crystal  symmetry  system  functional  remark  quadrupole coupling eQVzz/h of ⁶⁹Ga [MHz]  net spin on the atom (in its Voronoi cell) [electrons]
wurtzite GaN  P63mc  Ge on Ga's site next to a vacancy of Ga, charge +1, spin 3/2, about C1 symmetry, nucleus: Ga with 4 N at 1.93 to 1.94 Å, 3.89 Å from the atom with the most spin, mean of 3 alike  r2SCAN on HSE06 geometries  the ground state is unsure  10.7  -0.006